Calculated properties

rhombohedral Li3YPdBi2 intermetallic (R3m, rhombohedral)
functional: r2SCAN+rVV10
formation energy per atom: -0.70 eV/atom

rhombohedral HfZrB2 (hafnium zirconium boride) (R3m, rhombohedral)
functional: r²SCAN
atomic volume: 13.6 A^3/atom

orthorhombic CsBi3Se5 (cesium bismuth selenide) (Pnma, orthorhombic)
functional: r2SCAN+rVV10
formation energy per atom: -0.68 eV/atom

trigonal CaAlSi3 (calcium aluminum silicide) (P3m1, trigonal), wavelength: 200, thickness: 10
functional: r²SCAN
minimum principal-axis plasma energy ħω_p,min: 2.09 eV
median-to-maximum ratio of the plasma frequencies along the three principal axes: 1
R(200 nm): 65 %
Q_LSP (−ε′/ε″) at 200 nm: 1.28
lightness index L*: 73
a* (redness/greenness): 2

demicheleite-(Cl) (BiSCl)
functional: r2SCAN+rVV10
computed band gap Eg: 2.13 eV
expt.: band gap = 1.89 eV (SbSI type)

Sr2Rh4IrB4 (Fmmm)
functional: r²SCAN
net magnetization: 0.00 μ_B/atom

tetragonal Na2NiRuAs2 (sodium nickel ruthenium arsenide) (P-4m2, tetragonal)
functional: r²SCAN
remark: the magnetic order is undecided
highest magnetic moment on any atom: 0.34 Bohr magnetons
magnetization: 0.08 T
absolute DOS spin polarization at EF: 35 %
energy of the lowest non-ferromagnetic order relative to the ferromagnetic state: 1.6 meV per magnetic atom

Na6SnO5 (I4mm)
functional: r²SCAN
electron band mass: 0.37 m₀

monoclinic GeP (C2/m)
functional: r2SCAN+rVV10, averaged at 300 K
avg. mh*: 0.40 m₀

CsCdBi (P213)
functional: PBE
atomic volume: 44.8 A^3/atom

Li3GaAl2O6 (C2/m)
functional: r²SCAN
r2SCAN electronic dielectric constant: 3.09

monoclinic ZrCl4 (zirconium chloride) (P2/c, monoclinic)
functional: r2SCAN, without spin-orbit coupling
electron band mass: 4.59 m₀